Sr2ZrPbO6 in P4/m
functional: MACE-MPA-0 (machine-learned potential)
Hill-averaged shear modulus G$_H$: 68.29 GPa
polycrystalline Young's modulus (Hill): 173.4 GPa
second-order elastic constant C$_{11}$: 188.5 GPa
second-order elastic constant C$_{12}$: 85.38 GPa
second-order elastic constant C$_{13}$: 81.47 GPa
second-order elastic constant C$_{33}$: 267.9 GPa

In4S3Se3 in R32
functional: DFT (PBE)
remark: doubtful
Hill-averaged shear modulus G$_H$: 17.59 GPa
polycrystalline Young's modulus (Hill): 48.25 GPa
second-order elastic constant C$_{11}$: 95.89 GPa
second-order elastic constant C$_{12}$: 60.11 GPa
second-order elastic constant C$_{13}$: 40.65 GPa
second-order elastic constant C$_{33}$: 90.36 GPa

K$_3$BaSe$_2$Cl in P4/mmm
functional: PET-OMat-S (machine-learned potential)
Hill-averaged shear modulus G$_H$: 6.82 GPa
polycrystalline Young's modulus (Hill): 18.22 GPa
second-order elastic constant C$_{11}$: 41.57 GPa
second-order elastic constant C$_{12}$: 7.62 GPa
second-order elastic constant C$_{13}$: 4.60 GPa
second-order elastic constant C$_{33}$: 49.02 GPa

Mg$_2$PCl in R3m
functional: SevenNet-l3i5+D3(BJ) (machine-learned potential)
Hill-averaged shear modulus G$_H$: 13.00 GPa
polycrystalline Young's modulus (Hill): 36.05 GPa
second-order elastic constant C$_{11}$: 90.33 GPa
second-order elastic constant C$_{12}$: 60.97 GPa
second-order elastic constant C$_{13}$: 33.76 GPa
second-order elastic constant C$_{33}$: 61.06 GPa